DFT results

1. monoclinic NaAuBaTeSe (P2, #3): HSE06 computed smallest valence-to-conduction band gap at the same k-point 3.076 eV
2. orthorhombic antimony trisulfide: r²SCAN50 computed smallest valence-to-conduction band gap at the same k-point 3.956 eV [measured: smallest direct gap 1.72 eV (single crystal, optical absorption)]
3. half-Heusler TaFeSb (F-43m, #216): MS1 computed smallest valence-to-conduction band gap at the same k-point 1.618 eV
4. MgAl2O4 (Cmcm), +0.75% uniaxial strain along [100]: r²SCAN computed smallest valence-to-conduction band gap at the same k-point 6.142 eV